1. (10-10)-oriented hexagonal ScRhAs surface (P-62m), 17.0 Å thick: HSE03 theoretical band gap 0.00 eV
2. Cd3HgZn2S6 (P3m1), Te substituting for S (site 5 of 6), 1 in 18: r²SCAN energy of substitution 0.48 eV
3. hexagonal Hf5Ge3 (P63/mcm), Ru-for-Hf substitution (15-fold site), 1 out of 20: HSE06 energy of substitution 1.68 eV
4. Mg2SeTe (P3m1): r²SCAN theoretical lowest direct bandgap 2.422 eV
5. (0001)-oriented hexagonal Nb3Se4 surface (P63/m), 5.1 Å thick: MS0 DOS near EF (about ±0.2 eV) 0.463 states/eV per atom
6. orthorhombic Sr4MoWO8 (Cmmm): HSE06 theoretical band gap 0.00 eV
7. rhombohedral HgZn4SeTe4 (R3m): r2SCAN+SOC (remark: doubtful: it includes the strain energy of another functional's geometry) formation enthalpy -0.51 eV/atom
8. orthorhombic Ti12SnPb3 (Imm2): SOGGA11 (remark: doubtful: it includes the strain energy of another functional's geometry) mixing energy relative to Ti3Sn and Ti3Pb in the Cmcm structure -0.031 meV atom⁻¹
9. AlGaBi2S4 (C2/m): GGA-PBEsol formation enthalpy -0.64 eV/atom
10. (110)-oriented tetragonal ScV2 surface (I4/mmm), 9.0 Å thick: r²SCAN DOS near EF (about ±0.2 eV) 1.057 states/eV per atom
11. Ca2HgBr6 (C2/m), sheet, 4 layers: rVV10 CBM depth below vacuum 5.43 eV
12. (10-10)-oriented trigonal V2Mo3Cr4 surface (P-3m1), 10.9 Å thick: LDA (remark: doubtful: it includes the strain energy of another functional's geometry) surface energy γ 3.64 J/m2
13. (010)-oriented orthorhombic Ag2In surface (Pnma), 8.4 Å thick: r²SCAN (remark: doubtful) DOS near EF (about ±0.2 eV) 0.294 states/eV per atom
14. trigonal strontium phosphide (Sr3P2) (P-3m1), (10-10) surface plane, 4.4 Å thick: GGA-PBEsol average nearest-neighbour interatomic distance 2.935 Å, separation of the film's two opposite outermost atomic planes 3.315 Å, minimum interatomic distance 2.914 Å
15. orthorhombic ZrRh (Cmcm): r2SCAN+rVV10 DOS near EF (about ±0.4 eV) 0.496 states/eV per atom
16. alpha-cristobalite silica, C-for-O substitution, dopant: C, 12.5%: GGA-PBEsol theoretical HOMO-LUMO energy gap ΔEHL 1.763 eV
17. Cd4ZnSTe4 (Cm), Bi substituting for Te (site 2 of 4), 1 in 12: LDA (remark: doubtful: it includes the strain energy of another functional's geometry) energy of substitution 1.76 eV
18. hexagonal BaAgBi (P-6m2): HSE06 (remark: doubtful: it includes the strain energy of another functional's geometry) formation enthalpy -0.76 eV/atom
19. monoclinic MgZn3La4Sn4 (C2/m): GGA-PBEsol (remark: doubtful: it relaxed to a cell whose proportions differ from the given one's by over 8%) formation enthalpy -0.55 eV/atom
20. (110)-oriented tetragonal Sr4ZnIn surface (P4/mmm), 11.2 Å thick: r²SCAN theoretical band gap 0.00 eV
21. chalcopyrite cadmium germanium phosphide: r²SCAN theoretical widest DOS gap near the Fermi level EF 1.248 eV, theoretical HOMO-LUMO energy gap ΔEHL 1.248 eV; vs measured: band gap 1.72 eV (chalcopyrite, 298 K, direct)
22. rhombohedral RaB2SnO6 (R-3), neutral B interstitial, 40-atom supercell: r2SCAN+D3(BJ)-ATM theoretical widest DOS gap near the Fermi level EF 2.787 eV
23. CdHgV2O6 (P1): r2SCAN+D3(BJ) effective mass of electrons 0.80 m0
24. thortveitite-type lutetium pyrosilicate, Rh-for-Si substitution, 1 out of 6: HSE06 energy of substitution 9.20 eV